DFT results

Task: estimate the PBE0-D3(BJ)//ωB97X-D3(BJ) result for the electron-induced loss of a singly charged fluorine cation from gas-phase GaF2Cl leaving neutral GaFCl and 2 free electrons (remark: not checked against measurements).
Answer: thermodynamic energy threshold E_thr at 0 K 22.41 eV

Q: What does transition-state theory on r2SCAN+rVV10 give for the reaction Na-O + H2O → Na-OH + H-O of one molecule with one Na-O bond in a-Na2Si2O5 (at one 2.33 Å bond picked as typical, with the attacked Na bonded to 5 O, and the leaving O to 1 Si and 3 Na at angles of 94°, 101° and 113° to the bond) (remark: not checked against measurements; a learned potential made the glass; other bonds change too; the attacked bond doesn't fully break; no tunnelling or back reaction)?
A: The log₁₀ A (pre-exponential factor A in s⁻¹, with zero-point correction, 25 °C) is 13.1, the log₁₀ A (pre-exponential factor A in s⁻¹, with zero-point correction, 400 °C) is 13.3 and the log₁₀ A (pre-exponential factor A in s⁻¹, with zero-point correction, 900 °C) is 13.4.

Task: estimate the r2SCAN+rVV10 result for rutile TiO2 with 2 Ga for Ti and 1 O vacancy in 8 formula units (lowest arrangement found, (001) film at 0% biaxial strain, space group Cm) (remark: not checked against measurements).
Answer: average bond length d_av of Ga 1.922 Å, shortest Ga bond length 1.870 Å, effective coordination number (ECoN) of Ga 4.9, largest deviation of Ga from its ideal lattice site 0.37 Å, average bond length d_av of Ti 1.940 Å and shortest Ti bond length 1.745 Å

Q: What does DFT (PBEsol) give for P segregated at the Σ9 (114)[1-10] symmetric tilt grain boundary in bcc Mo (one solute atom per 0.84 nm²) (remark: the same calculation in r2SCAN missed its lab check)?
A: The lowest segregation energy, referenced to a substitutional site in bulk Mo (negative values favour segregation) is -1.97 eV.

Q: What does ωB97M-V/SMD//B3LYP-D4 with no outer waters give for [Ru(HO2)2(H2O)4]⁺ dissolved in water (octahedral, doublet, ligand bound by 2 O, protonated at O ×2; ligand, in any protonation state: peroxide)?
A: The ligand O–Ru Wiberg bond order is 0.72, the smallest Wiberg bond order among the Ru–OH2 bonds is 0.25 and the maximum Ru–OH₂ Wiberg bond index is 0.31.

Q: What does HSE06 on r2SCAN+rVV10 geometries give for SrTiO3 perovskite with 1 Ti on Sr sites and 1 strontium vacancy per 4 f.u. (lowest arrangement found, stress-free, space group P1) (remark: not checked against measurements)?
A: The theoretical bandgap energy is 4.26 eV.

Q: What does DD-r2SCAN give for a Cd substitutional on Si in α-quartz silica (net spin 4 μB at charge +2 and 3 μB at charge +1, in a metastable form at charge +1) (remark: the same atoms are lower as another defect; the spin is unsure)?
A: The transition level ε(+2/+1) measured from the VBM is 1.89 eV and the transition level ε(+2/+1) measured down from the CBM is 8.69 eV.

Task: estimate the PBE0-D3(BJ)//ωB97X-D3(BJ) result for gaseous CuCl(PMe3) (name: chloro(trimethylphosphine)copper) (remark: not checked against measurements; the ion is at best metastable; a dipole-bound anion wouldn't show in this basis).
Answer: adiabatic electron affinity EA_ad -0.50 eV